compound & case & functional & remark & E_B(Ru 3d5/2) (E_F = 0, calibrated to one experimental line) [eV] & Ru 3d5/2 BE shift from the substrate signal [eV] \\
\hline
0.25 ML O(hcp)/Ru(0001)-(2×2) & surface Ru atom (bonded to 9 Ru, and to O of the adsorbate; 1.2 Å below the adsorbate-free surface's top heavy atom) beside intact adsorbed SiMe3(OH), surface coverage 0.99 nm⁻² & RPBE ΔSCF on r2SCAN+rVV10 geometries & its lab check passed, but had no case like this & 279.71 & -0.28 \\